LaCoHf₂N₄ [#63]
functional: DFT-r2SCAN
log moment slope with log volume: 0.50
hydrostatic bulk modulus: 209 GPa

Sr3HfV2O9 [C2]
functional: r2SCAN+U
elastic constant (C46): 7.7 GPa

La₆RhIrPt₂ [#146]
functional: DFT-r2SCAN
remark: metallic, and in good metals electrons carry most of the heat
bulk over shear modulus: 2.30
longitudinal sound speed: 2.75 km/s
transverse sound speed: 1.44 km/s
mean sound speed: 1.62 km/s
Debye temperature: 153 K
minimum lattice thermal conductivity: 0.32 W/(m K)

ordered ZnGa₄.₅Al₀.₅ [#123]
functional: DFT-r2SCAN
interband ε2 (0.5 eV): 137
interband ε2 (0.75 eV): 64
interband ε2 (1 eV): 38
interband ε2 (1.25 eV): 25
interband ε2 (1.5 eV): 20
interband ε2 (2 eV): 18

LaGeI [#164]
functional: r2SCAN+rVV10
permittivity at 633 nm (ε1): 2.1
permittivity at 633 nm (ε2): 8.0

V₆GaSb [#200]
functional: r2SCAN + spin-orbit coupling
orbital moments (spins along b, V): -0.007 μB
orbital moments (spins along c, V): -0.006 μB

Y₂CoPtO₆ [#14]
functional: DFT-HSE06
sizes of the largest moments within atomic spheres (Co): 2.58 μB

Nb₁₂IrSn₃ [#47]
functional: DFT-r2SCAN
bulk modulus: 184 GPa

PaTcO₅ [#15]
functional: DFT-r2SCAN
energy of formation: -2.65 eV per atom

Cs2CoI4 [Pnma]
functional: r2SCAN+U+rVV10
mean Bader basin volume (Cs): 41.5 Å³
mean Bader basin volume (Co): 15.2 Å³
mean Bader basin volume (I): 54.1 Å³

ScPtZn4 [P6/mmm]
functional: DFT-r2SCAN
reflectance (450 nm): 43 %
reflectance (550 nm): 57 %
reflectance (633 nm): 63 %
reflectance (650 nm): 63 %

CaLaPt4In2 [P-6m2]
functional: DFT-r2SCAN
colour CIELAB (L*): 76
colour CIELAB (a*): 2
colour CIELAB (b*): 2
colour CIELAB (C*): 3

KPbPO₄ [#62]
functional: DFT-r2SCAN
energy of formation: -2.22 eV per atom

RbAgYCl₅ [#15]
functional: r2SCAN+rVV10
field gradient Vzz (Rb): -3.65 ×10²¹ V/m²
field gradient's asymmetry (Rb): 0.76
quadrupole coupling size (Rb): 11.8 MHz
highest NQR line (Rb): 6.44 MHz
field gradient Vzz (Ag): 4.74 ×10²¹ V/m²
field gradient's asymmetry (Ag): 0.76

InMo3S3 [P63/m]
functional: DFT-r2SCAN
volume: 20.8 Å³ per atom

AgInSnSe₄ [#82]
functional: r2SCAN+rVV10
elastic constant (C16): 0.5 GPa

Rb2CuCl4 [Cmce]
functional: r2SCAN+U+rVV10
mean Bader charge (Rb): 0.87 e
mean Bader charge (Cu): 1.01 e
mean Bader charge (Cl): -0.69 e

NbFe₂Ni [#123]
functional: DFT-r2SCAN
volume: 12.6 Å³ per atom

LaNi₂Si [#166]
functional: DFT-r2SCAN
colour CIELAB (L*): 79
colour CIELAB (a*): 3
colour CIELAB (b*): 7
colour CIELAB (C*): 7

strontium tin oxide (SrSnO₃) [#74]
functional: DFT-r2SCAN
shear modulus: 73.0 GPa
Young's modulus: 190 GPa
Poisson ratio: 0.30
density: 6.37 g/cm³
hydrostatic bulk modulus: 162 GPa
universal anisotropy index: 0.42
expt.: SrSnO3 (orthorhombic, Pnma): density 6.56 g/cm³ (powder, X-ray density)

ScPd₂Ga [#225]
functional: DFT-r2SCAN
electrons per atom (filled shells, Ga 4p): 2.5
band centre from the Fermi level (filled shells, Ga 4p): -3.10 eV

MnZnGa₂ [#123]
functional: DFT-r2SCAN
interband ε2 (0.5 eV): 56
interband ε2 (0.75 eV): 47
interband ε2 (1 eV): 39
interband ε2 (1.25 eV): 36
interband ε2 (1.5 eV): 39
interband ε2 (2 eV): 32

V₁₂CoSi₃ [#47]
functional: DFT-r2SCAN
elastic constant (C44): 103 GPa
elastic constant (C55): 105 GPa
elastic constant (C66): 88.8 GPa

SrBiSe₂F [#129]
functional: r2SCAN+rVV10
mean Bader basin volume (Sr): 17.5 Å³
mean Bader basin volume (Bi): 24.6 Å³
mean Bader basin volume (Se): 34.2 Å³
mean Bader basin volume (F): 13.8 Å³

Ni₅Si₃ [#108]
functional: DFT-r2SCAN
mean Bader basin volume (Ni): 11.5 Å³
mean Bader basin volume (Si): 11.0 Å³

Sc2SnSe4 [Cmcm]
functional: DFT-r2SCAN
electrons per atom (filled shells, Sc 3d): 1.6
electrons per atom (filled shells, Sn 5s): 1.9
band centre from the valence band top (filled shells, Sn 5s): -5.77 eV
electrons per atom (filled shells, Sn 5p): 1.6
electrons per atom (filled shells, Se 4p): 4.7
band centre from the valence band top (filled shells, Se 4p): -2.80 eV

Tl₂NbO₃F [#107]
functional: r2SCAN + spin-orbit coupling
valence spin splitting: 0.00 meV
conduction spin splitting: 0.00 meV

Li₄ZrTiO₆ [#5]
functional: DFT-r2SCAN
distance to the next valence band: 0.00 eV

Sr2NiMoO6 [I4/m]
functional: r2SCAN+U
bulk over shear modulus: 2.52
longitudinal sound speed: 6.34 km/s
transverse sound speed: 3.23 km/s
mean sound speed: 3.62 km/s
Debye temperature: 468 K
minimum lattice thermal conductivity: 1.3 W/(m K)

La₂Zn₂Al [#65]
functional: DFT-r2SCAN
mean Bader basin volume (La): 24.6 Å³
mean Bader basin volume (Zn): 22.7 Å³
mean Bader basin volume (Al): 27.7 Å³

CoGa₂TiO₆ [#146]
functional: r2SCAN+U
mean electron mass: 4.60 electron masses

LiTlHgTe₂ [#12]
functional: r2SCAN+rVV10
band centre from the valence band top (filled shells, Te 5s): -10.62 eV
electrons per atom (filled shells, Te 5p): 4.8
band centre from the valence band top (filled shells, Te 5p): -1.79 eV